DFT results

ordered Zr0.5Ti0.5PtSi in R3m, no. 160 | PBEsol | harmonic mean of the directional hole effective masses 0.623 m_0
Na5H4F in R-3m, no. 166 | LDA | average electron effective mass 0.49 m_0
Ni2Te3 in R-3m, at 4.5 GPa | PBEsol+DMFT (remark: doubtful: the run may have ended in a false, metastable or unconverged electronic or spin state) | m*/m_band 1.050
NiAg4Al5 in P3m1, -1% biaxial strain in the (0001) plane | PET-OMat-S (machine-learned potential) | V/N 15.9 A^3/atom
ordered Sr0.5Ca0.5Mg2O3 in C2/m, no. 12, +0.5% biaxial strain in the (001) plane | r²SCAN | V/N 11.9 A^3/atom
TaPd6Zn in P4/mmm, no. 123, at 6 GPa | PET-OMat-S (machine-learned potential) | V/N 14.8 A^3/atom
Kr (krypton) in Fm-3m, no. 225 | LDA | average electron effective mass 0.39 m_0; vs lab value: Kr (solid, Fm-3m): electron mass 0.5 m_e (from Wannier series of methyl iodide impurity, impurity absorption spectra)
W2Mo2NbCrC6 in Cm, no. 8, -2.4% biaxial strain in the (001) plane | PBEsol | V/N 9.8 A^3/atom